Task: estimate the r2SCAN+rVV10 with HSE06 band edges result for Pmc21 ScAlN2(010) [wurtzite (10-10)] on R-3m B(01-12).
Answer: valence band step from the substrate to the film -1.81 eV and conduction band step from the substrate to the film 0.345 eV

Task: estimate the r2SCAN+rVV10 with HSE06 band edges result for Fm-3m Mg2Ge(110) on R-3c LaAlO3(10-14).
Answer: valence band step from the substrate to the film 4.42 eV and conduction band step from the substrate to the film -0.406 eV

Q: What does r2SCAN+rVV10 with HSE06 band edges give for C2/m MgV2O6(201) on Fm-3m HfO2(111)?
A: The valence band step from the substrate to the film is -1.00 eV and the conduction band step from the substrate to the film is -2.45 eV.

Task: estimate the r2SCAN+rVV10 with HSE06 band edges result for Pa-3 ZnSe2(110) on P21/c As2Se3(010).
Answer: valence band step from the substrate to the film 0.530 eV and conduction band step from the substrate to the film 0.218 eV